DFT results

HSE06 run on gallium monoarsenide, vacancy–carbon defect pair (V_As–C_As), charge +1, spin 1/2, about Cs symmetry, nucleus: As with 4 Ga at 2.45 to 2.48 Å, 2.45 Å from the atom with the most spin, mean of 2 alike (remark: this charge is never the stable one; the isotropic part lacks core polarization; in a test radical the isotropic part was over 25% off the all-electron value) finished: isotropic ⁷⁵As hyperfine coupling a = 26.0 MHz, axial ⁷⁵As hyperfine coupling b (A∥ = a + 2b) = 9.43 MHz